crystal, system, functional, minimum bond length from adsorbed-species oxygen to surface rhodium [Å], largest C-H bond length inside the adsorbate [Å], d(C–O) in the adsorbate [Å]
CH3O adsorbed on Rh(111) precovered with 9.9 CO per nm², 1.01 nm² cell, rev-vdW-DF2, 2.11, 1.10, 1.44